Computed values

Formula; Space group; Case; Functional; Remark; Result
gas-phase reaction VCl2 → VCl + Cl; -; -; a collision-limit estimate on r2SCAN-D4//PBE0-D3(BJ); not checked against measurements; "maximum possible log10 k∞ at 200 °C, k∞ in s⁻¹ -34.1; maximum possible log10 k∞ at 300 °C, k∞ in s⁻¹ -25.2; maximum possible log10 k∞ at 400 °C, k∞ in s⁻¹ -18.9"
hydroxylated monoclinic ZrO2(-111) with 4.5 bridging OH nm⁻²; -; reaction O-H* + Hf(OtBu)4 → O-Hf(OtBu)3* + tBuOH (Hf(OtBu)4 = tetrakis(tert-butoxo)hafnium), lateral cell area: 1.33 nm²; r2SCAN+rVV10; -; "q_Bader of the reacting H atom at the transition state 0.63 e; q_Bader of the reacting Hf atom at the transition state 2.70 e"
Be-Ti co-doped wurtzite GaN with 8.33% Be and 8.33% Ti on the cation sites; -; zero external stress, random alloy modelled by one Ga40Be4Ti4N48 SQS; DFT-r2SCAN; the same calculation in r2SCAN+rVV10 missed its lab check; "εxx^∞ (x ⊥ c) 5.64; out-of-plane optical dielectric constant (parallel to c) 5.90"
polar orthorhombic (Pca21) Hf0.5Zr0.5O2 with Gd on 6.25% of the cation sites and compensating vacancies on 1.56% of the O sites; -; (111) thin film, in-plane biaxial strain +1%, one Hf15Zr15Gd2O63 quasirandom supercell, homogeneous ferroelectric switching along the polar/spacer layer-exchange path; r2SCAN+rVV10; not checked against measurements; "polarization switching barrier 40.7 meV per formula unit; energy of the switched state relative to the initial state, with the dopant sites unchanged 15.8 meV per formula unit; Psp (half the switching charge along c) 45.7 μC cm⁻²; Ps along the film normal 26.3 μC cm⁻²"
the gas-phase dissociative ionization e⁻ + TiCpMe → TiCp + CH3⁺ + 2 e⁻; -; -; PBE0-D3(BJ)//ωB97X-D3(BJ); "not checked against measurements; a ground state's spin is unsure"; thermodynamic energy threshold E_thr at 0 K 12.90 eV
[MoCl2(OH)2(H2O)2]⁻ dissolved in water; -; octahedral, S = 3/2; B3LYP-D4/C-PCM with no outer waters; -; "shortest bond distance d(Mo–Cl) 2.459 angstrom; longest Mo–Cl bond length 2.517 angstrom; shortest Mo–OH bond length 2.045 angstrom; largest Mo–O(hydroxido) bond distance 2.054 angstrom; shortest Mo–O(aqua) bond length 2.242 angstrom; longest Mo–OH2 bond length 2.272 angstrom"
the reaction CC(O)CC(CF2)O* → CCCC(CF2)O* + O* on Al-terminated θ-CuAl2(001); -; -; harmonic transition-state theory on optB88-vdW//rev-vdW-DF2; "the same calculation in rev-vdW-DF2 missed its lab check on barriers; the surface itself rearranges; only an estimate, as no saddle converged"; "log10(kf/s⁻¹) at 200 °C 9.2; log10(kf/s⁻¹) at 300 °C 9.9; log10(kf/s⁻¹) at 400 °C 10.4; log10 of the reverse rate constant in s⁻¹ at 300 °C, per site at unit coverages -4.8"
OH-terminated α-cristobalite SiO2(101) with 4.9 single Si-OH groups per nm²; -; "band of the skeletal bend at CH bonded to two C (the lower in wavenumber of 2 such; one mode per cell) at the reacting site after the step O-H* + SiPh(OMe)3 → O-SiPh(OMe)2* + MeOH, lateral cell size 1.6 nm²"; DFT-PBEsol; "not checked against measurements; the product may have lower forms; rough, from few k-points"; sum of the two in-plane components of the infrared intensity per cell 0.1 km/mol
4H-SiC; P63mc; Pt-on-C substitution, 4H, C(k) site, q = +2, free-carrier scattering neglected, directionally averaged; r2SCAN + T-matrix and Boltzmann transport; "this method missed its lab check on dopants that give free carriers; the defect's scattering is probably a little low"; "defect concentration for a 10% reduction in lattice thermal conductivity at room temperature 1.4e+18 cm⁻³; defect concentration for a 50% reduction in lattice thermal conductivity at room temperature 2.7e+19 cm⁻³"
amorphous Ga-Zn oxide (Ga:Zn = 1:5); -; O atom (bonded to 2 Ga and 2 Zn at 1.93 to 2.12 Å), defect-free, quenched sample 2; r2SCAN with semicore states; "such values missed their lab check; a learned potential made the glass"; nuclear quadrupole coupling constant C_Q of ¹⁷O 2.46 MHz
the gas-phase dissociative electron attachment e⁻ + Al(allyl)Me2 → AlMe2⁻ + allyl; -; -; ωB97M-V//ωB97X-D3(BJ); not checked against measurements; thermodynamic energy threshold E_thr at 0 K 2.11 eV
glassy Na2Si2O5; -; reaction Na-O + H2O → Na-OH + H-O of one molecule with one Na-O bond, lowest of all such bonds tested; rev-vdW-DF2 on r2SCAN+rVV10 geometries; "barely checked against measurements; a learned potential made the glass; probably about 0.2 eV too low, to judge by coupled cluster on molecules; the search is unsure in glasses with a metal; not counting bonds whose product is barely a minimum; includes a lasting rearrangement of the glass"; E(TS) − E(free molecule) − E(empty glass) -0.54 eV